Simulation summary

monoclinic LiGdHg₂Cd₁₂S₁₆ in Cm, monoclinic by r2SCAN+rVV10 => cell volume per atom 24.6 Å³ per atom